DFT results

AlSb, Be on the Al site, 1E20 defects/cc, defect charge -1, free-carrier scattering off by HSE06 (partly with r2SCAN force constants) + T-matrix and Boltzmann transport (remark: the same calculation in r2SCAN missed its lab check on dopants that give free carriers; the defect's scattering is probably a little low) → reduction of the lattice thermal conductivity at 300 K 28 %, added thermal resistivity at 300 K 5.6 m K/kW
ferroelectric LiNbO₃ (R3c, rhombohedral), interstitial Mo atom, atoms exchanged with reservoirs of the pure elements by r2SCAN with HSE06 band edges (remark: a lower state may be missing; an unsure finite-size correction; the guest may have taken a host atom's site; not checked against measurements) → formation energy with Fermi level in mid gap -2.92 eV, most stable charge with Fermi level in mid gap 6 e